Relaxed structures from a DFT study of the gas-phase oxidative addition Ir(Me-amd)(CO) + H2 → IrH2(Me-amd)(CO); Me-amd: N,N'-dimethylacetamidinate

They can include metastable forms and fragments. Learned potentials proposed many of the starting structures.

A free molecule (5 C, 11 H, 1 Ir, 2 N and 1 O atoms, singlet), relaxed in ωB97X-D3(BJ):
20
pbc="F F F"
Ir -1.24 1.348 0.222
C 0.208 -0.946 2.221
H -0.191 -1.969 2.092
H -0.326 -0.486 3.065
H 1.271 -1.029 2.508
N 0.026 -0.124 1.048
C 0.574 -0.409 -0.14
C 1.48 -1.582 -0.37
H 0.935 -2.515 -0.157
H 2.334 -1.536 0.321
H 1.853 -1.619 -1.401
N 0.184 0.471 -1.044
C 0.47 0.426 -2.456
H 0.311 1.427 -2.881
H -0.192 -0.275 -2.996
H 1.516 0.141 -2.66
C -2.402 1.949 1.522
O -3.132 2.33 2.322
H -1.303 2.775 -0.406
H -2.375 1.623 -0.813

The products' complex (5 C, 11 H, 1 Ir, 2 N and 1 O atoms, singlet), relaxed in ωB97X-D3(BJ):
20
pbc="F F F"
Ir -1.252 1.338 0.181
C 0.205 -0.89 2.245
H 1.265 -0.927 2.557
H -0.362 -0.43 3.066
H -0.153 -1.93 2.134
N 0.018 -0.104 1.048
C 0.582 -0.41 -0.128
C 1.504 -1.578 -0.318
H 1.938 -1.604 -1.325
H 2.315 -1.54 0.423
H 0.947 -2.514 -0.15
N 0.189 0.444 -1.054
C 0.472 0.379 -2.465
H -0.277 -0.226 -3.008
H 1.471 -0.04 -2.672
H 0.444 1.396 -2.883
C -2.432 1.956 1.456
O -3.174 2.348 2.24
H -1.32 2.75 -0.479
H -2.379 1.58 -0.87
